Simulation summary

[PBEsol ΔSCF on r2SCAN+rVV10 geometries] hydroxylated α-cristobalite SiO₂(101) (single silanols, 4.9 OH/nm²), C atom (in C12H16HfN; bonded to 3 C and Hf; one of 2 alike) of the adsorbed product of the step O-Hf(MeCp)2(OMe)* + NH3 → O-Hf(MeCp)2(NH2)* + MeOH (earlier: Hf(MeCp)2Me(OMe) binds at O-H and loses Me as CH4), at a coverage of 0.61/nm² (remark: its lab check passed, but had no case like this; the product may have lower forms): carbon 1s ionisation energy referred to the adsorbate-free surface's vacuum level after calibration against a single measured line = 290.55 eV